{"compound": "CdZn3S2Se2", "space_group": "Pm", "system": "neutral S-on-Cd antisite, 32-atom cell, from the pure elements", "method": "r²SCAN+D3(BJ)-ATM", "formation enthalpy [eV]": 3.60}
{"compound": "tantalum disilicide", "space_group": "P3₁12", "system": "Ru substitutional on Si (Ru_Si), 1 out of 18", "method": "r²SCAN+SOC", "D(E) averaged from about 0.4 eV below to about 0.4 eV above E_F [states/eV per atom]": 0.354}
{"compound": "BiY₂O₂", "space_group": "I4/mmm", "system": "Hf substitutional on Y (Hf_Y), 10% Hf substitution", "method": "DFT-r2SCAN", "cell length a [Å]": 3.857, "c lattice constant [Å]": 13.18, "average nearest-neighbor distance at the 4-coordinate dopant site [Å]": 2.063, "relative change in volume per atom [%]": -2.932}
{"compound": "Ti₆BP₂", "space_group": "P6̄2m", "system": "(101̄0)-oriented surface, 11.3 Å thick film", "method": "PET-OMat-S (machine-learned potential)", "surface energy [J/m²]": 1.98}